Crystal & Symmetry & System & Functional & Remark & Core-level S 2p binding-energy shift (relative to the perfect crystal) [eV] \\
\hline
molybdenite (molybdenum disulfide) & P63/mmc, hexagonal & S-site O, 2H polytype, at the measured lattice, charge 0, atom: S with 3 Mo at 2.39 to 2.40 Å, 4.1 Å from the defect & PBEsol ΔSCF on r²SCAN geometries & such values missed their lab check, which had only other elements & 0.06 \\